the study of doping limits (r2SCAN, against HSE06's band edges) predicts that CsNaSiAs₂ (Fddd) has a VBM-referenced Fermi energy at the hole-doping limit of -0.12 eV and an n-type Fermi-level pinning position below the conduction band edge of 0.47 eV.
r2SCAN+U gives Li₁₆Ni₄MoO₄(PO₄)₇ (P1) a compression modulus of 50 GPa.
r²SCAN predicts that Cu₅In₂Al₃O₁₀ (C2/m) has a calculated band gap of 1.57 eV.
r²SCAN gives Pt2Ga3 (P-3m1) a shear elastic modulus of 35 GPa and a Young's modulus of elasticity of 98 GPa.